Crystal & Symmetry & System & Functional & Remark & Surface energy [J/m2] \\
\hline
SiB3 & Imma & (120) surface & r2SCAN & - & 2.1 \\
Ba2Sr2HgMn2O9(10-11) surface & P321, trigonal & - & r²SCAN+U & - & 0.8 \\
SiPF7(01-12) surface & R3m, rhombohedral & - & r²SCAN+rVV10 & - & 0.1 \\
Li2Ag(21-31) surface & P6/mmm, hexagonal & - & PBEsol & perhaps lowered by a distortion & 0.7 \\
Mg2Cu2SnGe & P-4m2 & (113) surface & r²SCAN+rVV10 & - & 1.2 \\
Ga3Al3O8 & Cm & (100) surface & r2SCAN & may be polar & 1.4 \\
AgMgF5(011) surface & Imma, orthorhombic & - & r2SCAN & - & 0.6 \\
TlSn2Br5(100) surface & Pna2_1, orthorhombic & - & r²SCAN+rVV10 & - & 0.2 \\
Pb2TiO4(100) surface & P4_2/mbc, tetragonal & - & r2SCAN & - & 0.4 \\
YInSn2(110) surface & P4/mmm, tetragonal & - & PBEsol & - & 0.8 \\
NiAs-type magnesium polonide(21-30) surface & - & - & r²SCAN+rVV10 & - & 0.5 \\
gallium selenide(010) surface & Pnnm, orthorhombic & - & r²SCAN+rVV10 & - & 0.5 \\